Computed values

Calculations on a neutral Sr vacancy in Sr2Cu3Se2O2 [I4/mmm] (36-atom cell) with r2SCAN yield a mean outward displacement of first-shell atoms from the defect site of 0.149 Å and a greatest distance moved by any host atom of 0.314 Å. With r2SCAN, we obtain for a neutral Al-on-Ni antisite in VNi2Al [P4/mmm] (32-atom cell) a mean outward displacement of first-shell atoms from the defect site of 0.046 Å and a greatest distance moved by any host atom of 0.107 Å. Calculations on a neutral missing O atom (5-fold site) in orthorhombic SnCd2O4 (28-atom cell) with r2SCAN yield a mean outward displacement of first-shell atoms from the defect site of -0.046 Å and a greatest distance moved by any host atom of 0.113 Å. With r2SCAN, we obtain for a neutral missing Cu atom in AlCuNi [I4mm] (27-atom cell) a mean outward displacement of first-shell atoms from the defect site of -0.013 Å and a greatest distance moved by any host atom of 0.501 Å. Calculations on a neutral missing Mg atom in Ga4V2Mg [I4/mmm] (28-atom cell) with r2SCAN yield a mean outward displacement of first-shell atoms from the defect site of -0.370 Å and a greatest distance moved by any host atom of 0.370 Å. With r2SCAN, we obtain for a neutral missing Al atom in AlZr3O [Cmcm] (30-atom cell) a mean outward displacement of first-shell atoms from the defect site of -0.026 Å and a greatest distance moved by any host atom of 0.080 Å. With r2SCAN, we obtain for a neutral missing Ni atom in AgNi2PdSc4 [R-3m] (32-atom cell) a mean outward displacement of first-shell atoms from the defect site of 0.020 Å and a greatest distance moved by any host atom of 0.064 Å. With r2SCAN, we obtain for a neutral missing Sr atom in Zn3Mg6Sr2 [P31m] (33-atom cell) a mean outward displacement of first-shell atoms from the defect site of 0.001 Å and a greatest distance moved by any host atom of 0.294 Å. With r2SCAN, we obtain for a neutral missing Li atom (site 1 of 2) in ZnMgLi2N2 [R3m] (24-atom cell) a mean outward displacement of first-shell atoms from the defect site of -0.047 Å and a greatest distance moved by any host atom of 0.146 Å. Calculations on a neutral missing Au atom (site 2 of 2) in BiAu3Sr2 [Fmmm] (36-atom cell) with r2SCAN yield a mean outward displacement of first-shell atoms from the defect site of -0.055 Å and a greatest distance moved by any host atom of 0.101 Å. Calculations on a neutral Cu vacancy (site 4 of 4) in Mg3YCu8 [Cm] (36-atom cell) with r2SCAN yield a mean outward displacement of first-shell atoms from the defect site of -0.001 Å and a greatest distance moved by any host atom of 0.043 Å. Calculations on a neutral Sr vacancy in Sr2AuZn4Sn3 [P-4m2] (30-atom cell) with r2SCAN yield a mean outward displacement of first-shell atoms from the defect site of -0.009 Å and a greatest distance moved by any host atom of 0.134 Å. Calculations on a neutral missing Ge atom (next to 1 Si and 3 Sn) in Sn4SiGe3 [Pm] (32-atom cell) with r2SCAN (remark: doubtful: a label or description may not fit the structure that was computed) yield a mean outward displacement of first-shell atoms from the defect site of -0.500 Å and a greatest distance moved by any host atom of 2.289 Å. With r2SCAN, we obtain for a neutral missing H atom in Cs3H2F [P-3m1] (24-atom cell) a mean outward displacement of first-shell atoms from the defect site of 0.097 Å and a greatest distance moved by any host atom of 0.124 Å. Calculations on a neutral Al-on-V antisite in VMnAl2 [P4/mmm] (32-atom cell) with r2SCAN (remark: doubtful) yield a mean outward displacement of first-shell atoms from the defect site of 0.018 Å and a greatest distance moved by any host atom of 0.058 Å. With r2SCAN+rVV10, we obtain for a neutral missing Mn atom in VMnSe3 [Pm] (30-atom cell) (remark: doubtful) a mean outward displacement of first-shell atoms from the defect site of -0.044 Å and a greatest distance moved by any host atom of 0.234 Å.